Computed values

## a-InGaZnO$_{4}$ (low density, 4.75 g/cc), Ga atom (bonded to 4 O at 1.81 to 1.92 Å), defect-free quenched configuration #8
HSE06 on r2SCAN geometries results
remark: such values missed their lab check; a learned potential made the glass
quadrupole interaction constant C_Q of the ⁷¹Ga nucleus: -17.5 MHz